{"compound": "Ba2Pb", "space_group": "Pnma, #62", "system": "(001) surface plane, 5.3 Å film", "method": "r2SCAN", "mean NN distance [Å]": 3.470, "height difference between the highest and lowest nuclei in the film [Å]": 5.005, "shortest interatomic contact [Å]": 3.342}
{"compound": "Nb2Se3", "space_group": "P3m1", "system": "sheet, 2 layers", "method": "r2SCAN+D3(BJ)", "mean NN distance [Å]": 2.592, "distance between the outermost atomic planes [Å]": 16.70, "average spacing between adjacent layers [Å]": 9.879}
{"compound": "Sb2OS2", "space_group": "Cmc21", "system": "(100) surface, 3.9 Å film", "method": "HSE06", "mean NN distance [Å]": 2.185, "height difference between the highest and lowest nuclei in the film [Å]": 2.233, "shortest interatomic contact [Å]": 1.930}
{"compound": "FeIr2Ni8", "space_group": "C2/m", "system": "(001) surface, 10.9 Å film", "method": "r2SCAN", "mean NN distance [Å]": 2.435, "height difference between the highest and lowest nuclei in the film [Å]": 10.04, "shortest interatomic contact [Å]": 2.365}
{"compound": "Pd2Te3", "space_group": "P-3m1, #164", "system": "(10-10) surface plane, 7.1 Å film", "method": "r2SCAN", "mean NN distance [Å]": 2.680, "height difference between the highest and lowest nuclei in the film [Å]": 5.787, "shortest interatomic contact [Å]": 2.652}
{"compound": "Nb4SbSe8", "space_group": "F-43m, #216", "system": "(001) surface plane, 15.8 Å film", "method": "r2SCAN", "mean NN distance [Å]": 2.581, "height difference between the highest and lowest nuclei in the film [Å]": 13.96, "shortest interatomic contact [Å]": 2.462}
{"compound": "RhCo2", "space_group": "P4/nmm, #129", "system": "(100) surface plane, 6.5 Å film", "method": "PBEsol", "mean NN distance [Å]": 2.399, "height difference between the highest and lowest nuclei in the film [Å]": 5.097, "shortest interatomic contact [Å]": 2.329}
{"compound": "Ta2Mo", "space_group": "P-3m1, #164", "system": "(10-10) surface plane, 11.9 Å film", "method": "r2SCAN", "mean NN distance [Å]": 2.679, "height difference between the highest and lowest nuclei in the film [Å]": 10.26, "shortest interatomic contact [Å]": 2.546}
{"compound": "Co2Si3", "space_group": "P-3m1, #164", "system": "(0001) surface plane, 4.6 Å film", "method": "r2SCAN", "mean NN distance [Å]": 2.319, "height difference between the highest and lowest nuclei in the film [Å]": 3.142, "shortest interatomic contact [Å]": 2.319}
{"compound": "mercury(II) sulfide", "space_group": "Pmmn, #59", "system": "(100) surface plane, 4.2 Å film", "method": "HSE06", "mean NN distance [Å]": 2.410, "height difference between the highest and lowest nuclei in the film [Å]": 2.411, "shortest interatomic contact [Å]": 2.402}
{"compound": "ZrNi2In5", "space_group": "I4/mmm, #139", "system": "(100) surface plane, 10.8 Å film", "method": "r2SCAN", "mean NN distance [Å]": 2.707, "height difference between the highest and lowest nuclei in the film [Å]": 9.179, "shortest interatomic contact [Å]": 2.478}
{"compound": "InAl3AsSb3", "space_group": "Cm, #8", "system": "(010) surface plane, 6.5 Å film", "method": "HSE06", "mean NN distance [Å]": 2.583, "height difference between the highest and lowest nuclei in the film [Å]": 5.146, "shortest interatomic contact [Å]": 2.432}
{"compound": "LaC8", "space_group": "P6/mmm, #191", "system": "(10-10) surface plane, 8.6 Å film", "method": "r2SCAN", "mean NN distance [Å]": 1.544, "height difference between the highest and lowest nuclei in the film [Å]": 8.190, "shortest interatomic contact [Å]": 1.420}
{"compound": "Mo4TeSe2S5", "system": "two-dimensional crystal", "method": "HSE06", "mean NN distance [Å]": 2.431, "distance between the outermost atomic planes [Å]": 3.628, "cell length a [Å]": 6.435, "lattice parameter b [Å]": 11.13, "average distance from S to its 3 nearest neighbors [Å]": 2.388, "average distance from Te to its 3 nearest neighbors [Å]": 2.692}
{"compound": "Pd2NiAu", "space_group": "R-3m, #166", "system": "(10-10) surface plane, 4.0 Å film", "method": "r2SCAN", "mean NN distance [Å]": 2.555, "height difference between the highest and lowest nuclei in the film [Å]": 3.158, "shortest interatomic contact [Å]": 2.411}
{"compound": "Cd5SSe4", "space_group": "Immm, #71", "system": "(100) surface plane, 3.9 Å film", "method": "r2SCAN", "mean NN distance [Å]": 2.568, "height difference between the highest and lowest nuclei in the film [Å]": 5.201, "shortest interatomic contact [Å]": 2.485}
{"compound": "MgLaRu", "space_group": "P-62m, #189", "system": "(10-10) surface plane, 6.3 Å film", "method": "r2SCAN", "mean NN distance [Å]": 2.468, "height difference between the highest and lowest nuclei in the film [Å]": 5.364, "shortest interatomic contact [Å]": 2.277}
{"compound": "KCrSeTe", "space_group": "R3m, #160", "system": "(11-20) surface plane, 3.9 Å film", "method": "r2SCAN", "mean NN distance [Å]": 2.710, "height difference between the highest and lowest nuclei in the film [Å]": 2.728, "shortest interatomic contact [Å]": 2.416}
{"compound": "diantimony trisulfide", "space_group": "P21/c, #14", "system": "two-dimensional crystal, 1 layer", "method": "HSE06+D3", "mean NN distance [Å]": 2.441, "distance between the outermost atomic planes [Å]": 2.612, "cell length a [Å]": 4.647, "lattice parameter b [Å]": 11.87}
{"compound": "Pd5Sn", "system": "film, in (110) orientation,, about 9 Å thick ({111} on the underlying cubic axes), with Cu for the outermost Pd", "method": "PBEsol", "mean NN distance [Å]": 2.599, "distance between the outermost atomic planes [Å]": 6.880, "minimum distance d_min from a substitution site to any atom in the rest of the slab [Å]": 2.527}
{"compound": "Y3Sc2", "space_group": "C2/c, #15", "system": "(001) surface plane, 4.1 Å film", "method": "r2SCAN", "mean NN distance [Å]": 3.104, "height difference between the highest and lowest nuclei in the film [Å]": 2.619, "shortest interatomic contact [Å]": 3.044}
{"compound": "NaRuBi2O6", "space_group": "P21/c, #14", "system": "(001) surface plane, 8.0 Å film", "method": "HSE06", "remark": "not the ground state", "mean NN distance [Å]": 2.016, "height difference between the highest and lowest nuclei in the film [Å]": 7.534, "shortest interatomic contact [Å]": 1.797}
{"compound": "AuAg6Zn2", "space_group": "C2/m, #12", "system": "(001) surface plane, 9.5 Å film", "method": "r2SCAN", "mean NN distance [Å]": 2.686, "height difference between the highest and lowest nuclei in the film [Å]": 7.785, "shortest interatomic contact [Å]": 2.623}
{"compound": "MnIrCoAl", "space_group": "F-43m, #216", "system": "(110) surface plane, 8.3 Å film", "method": "PBEsol", "mean NN distance [Å]": 2.461, "height difference between the highest and lowest nuclei in the film [Å]": 6.402, "shortest interatomic contact [Å]": 2.376}